rev-vdW-DF2 run on F adatom on clean IrO2(110), θ = 0.83 nm⁻² (remark: the thin slab distorts) finished: shortest bond from adsorbate F to surface Ir = 1.91 Å